Calculated properties

gaseous GaI3, name: gallium triiodide
functional: binary-encounter-Bethe (BEB) theory on G0W0 levels//ωB97X-D3(BJ)
remark: not checked against measurements
electron-impact ionization rate coefficient (Maxwellian electrons, kT = 2 eV): 9.6e-16 m³/s
electron-impact ionization rate coefficient (Maxwellian electrons, kT = 3 eV): 7.1e-15 m³/s
electron-impact ionization rate coefficient (Maxwellian electrons, kT = 5 eV): 4e-14 m³/s
electron-impact ionization rate coefficient (Maxwellian electrons, kT = 10 eV): 1.7e-13 m³/s

gaseous SnHMe2, name: hydridodimethyltin
functional: binary-encounter-Bethe (BEB) theory on G0W0 levels//ωB97X-D3(BJ)
remark: not checked against measurements
electron-impact ionization rate coefficient (Maxwellian electrons, kT = 2 eV): 6.4e-16 m³/s
electron-impact ionization rate coefficient (Maxwellian electrons, kT = 3 eV): 4e-15 m³/s
electron-impact ionization rate coefficient (Maxwellian electrons, kT = 5 eV): 2.1e-14 m³/s
electron-impact ionization rate coefficient (Maxwellian electrons, kT = 10 eV): 9.6e-14 m³/s

gaseous La(NMe2)2(OH), name: bis(dimethylamido)(hydroxo)lanthanum
functional: binary-encounter-Bethe (BEB) theory on Hartree-Fock orbitals with an ωB97M-V threshold
remark: not checked against measurements
electron-impact ionization rate coefficient (Maxwellian electrons, kT = 2 eV): 1.1e-15 m³/s
electron-impact ionization rate coefficient (Maxwellian electrons, kT = 3 eV): 6.5e-15 m³/s
electron-impact ionization rate coefficient (Maxwellian electrons, kT = 5 eV): 3.5e-14 m³/s
electron-impact ionization rate coefficient (Maxwellian electrons, kT = 10 eV): 1.6e-13 m³/s

gaseous IrH2F, name: fluorodihydridoiridium
functional: binary-encounter-Bethe (BEB) theory on G0W0 levels//ωB97X-D3(BJ)
remark: not checked against measurements
electron-impact ionization rate coefficient (Maxwellian electrons, kT = 2 eV): 2.8e-16 m³/s
electron-impact ionization rate coefficient (Maxwellian electrons, kT = 3 eV): 2.2e-15 m³/s
electron-impact ionization rate coefficient (Maxwellian electrons, kT = 5 eV): 1.3e-14 m³/s
electron-impact ionization rate coefficient (Maxwellian electrons, kT = 10 eV): 6.4e-14 m³/s